Calculations on a (10-10)-oriented surface of Pd<sub>2</sub>PtSn<sub>3</sub>Y<sub>3</sub> in P-62m, No. 189 (film thickness 6.4 Å) with HSEsol yield a density of states within about 0.2 eV of the Fermi level of 0.547 states/eV per atom. Calculations on Al<sub>3</sub>Cd<sub>2</sub>InO<sub>8</sub> in R-3m, No. 166 with PBEsol yield a volume of 11 Å³ per atom.